First-principles data

tetragonal C1 Ce1 N1 Th1 [#123] | r²SCAN | formation energy: -1.0 eV/atom
orthorhombic Ca1 Lu2 O4 [#62] | HSE | calculated least direct gap: 5.32 eV